DFT results

| crystal | symmetry | system | functional | remark | surface energy [J/m²] |
|---|---|---|---|---|---|
| InI | No. 63 | (001) surface plane, 11.7 Å thick film | DFT-PBEsol | - | 0.19 |
| rocksalt TiN | - | (001) surface plane, 10.6 Å thick film | LDA (VWN) | doubtful: it includes the strain energy of another functional's geometry | 1.82 |
| IrSi | P213 | (001) surface, 9.5 Å film | DFT (LDA) | doubtful: it includes the strain energy of another functional's geometry | 1.91 |
| BN | No. 216 | (110) surface plane, 5.1 Å thick film | DFT-PBEsol | - | 3.07 |